Computed values

DFT-r2SCAN predicts that interstitial O near the interface of amorphous ZrO2 on amorphous Al2O3 (5.3 Å into the amorphous ZrO2 from interface 1, bonded to 1 O + 2 Zr at charge +2, bonded to 3 Zr at charge -2) (remark: one site in one model; a metastable level in HSE06; the glass itself may hold the carrier; not converged with the cell's size; its depth differs with its charge; the same calculation in HSE06 missed its lab check) has a defect level (-1/-2) above EV of a-ZrO2 of 0.30 eV.